orthorhombic MgAl2ZrO6 (magnesium aluminum zirconium oxide) (space group Imm2); LDA (remark: doubtful: it includes the strain energy of another functional's geometry); formation energy per atom -3.5 eV atom⁻¹
orthorhombic TeSnO4 (space group Cmmm); PBE+D3 (remark: doubtful: it includes the strain energy of another functional's geometry); formation energy per atom -1.1 eV atom⁻¹